Computed values

1. monoclinic CoIn2Te4 [C2]: rMS-RPBEl magnetic moment 0.42 μB per atom
2. hexagonal HfRu6Zn [P-6m2]: MACE-MPA-0 (machine-learned potential) volume 14.9 Å³ per atom
3. hexagonal CrSe8Ta3 [P-6m2], neutral helium interstitial, simulation box of 36 atoms: rVV10 (remark: not the ground state) density of states within about 0.4 eV of the Fermi level 0.644 states/eV per atom, spin polarisation near the Fermi level 12.02 %, net spin moment of the cell 6.631 μB, largest spin moment on one atom 2.282 μB
4. orthorhombic C4Ta3Zr [Pmmm], neutral tantalum monovacancy (site 2 of 2), relative to the pure elements, supercell of 32 atoms: r2SCAN+SOC (remark: doubtful) formation energy 4.81 eV
5. Ga4TeSeS2, sheet: PBEsol (remark: doubtful) ionization energy 5.25 eV
6. blue gold (AuIn2): r2SCAN+D3(BJ)-ATM (remark: doubtful) density of states within about 0.4 eV of the Fermi level 0.295 states/eV per atom
7. rhombohedral CoCuF6 [R-3], nickel-for-cobalt substitution, substituted fraction x = 1/4: r2SCAN (remark: doubtful) lattice constant a 4.909 Å, lattice constant c 13.12 Å, mean distance from the doped site to its 6 nearest neighbours 1.836 Å, change in volume per atom -1.313 %
8. (100)-oriented tetragonal Ir3Pt surface [I4/mmm], 3.8 Å thick film: HSE06 calculated band gap 0.00 eV
9. trigonal C3In2N3Zr8 [P-3m1], neutral nitrogen monovacancy (site 2 of 2), simulation box of 48 atoms: r2SCAN density of states within about 0.4 eV of the Fermi level 0.314 states/eV per atom
10. monoclinic Sr3WO6 (tristrontium tungstate) [P21/c], magnesium-for-strontium substitution (8-fold site), 16.7% Mg-doped: HSE06 calculated widest gap near the Fermi level 4.624 eV, calculated gap between filled and empty levels 4.624 eV
11. (010)-oriented orthorhombic NbTi5 surface [Amm2], 6.5 Å thick film: HSE06 density of states within about 0.2 eV of the Fermi level 0.888 states/eV per atom
12. luzonite (AsCu3S4), nickel-for-arsenic substitution, substituted fraction x = 1/5: r2SCAN lattice constant a 5.237 Å, lattice constant c 10.44 Å, mean distance from the doped site to its 4 nearest neighbours 2.167 Å, change in volume per atom -1.258 %
13. rhombohedral barium bismuth oxide [R-3], zinc-for-bismuth substitution (site 2 of 2), substituted fraction x = 1/6: r2SCAN+rVV10 substitution energy -0.17 eV
14. hexagonal W2N3 (ditungsten trinitride) [P63/mmc], two-dimensional (2D) nanosheet, layer count 1: vdW-DF3-opt2 formation energy -0.24 eV per atom
15. Ba3Sr4 [I4/mmm], (101) surface, 9.5 Å film: r2SCAN work function 2.44 eV
16. tetragonal La2SnY [P4/mmm], lead-for-tin substitution, 12.5% Pb-doped: r2SCAN density of states within about 0.4 eV of the Fermi level 1.163 states/eV per atom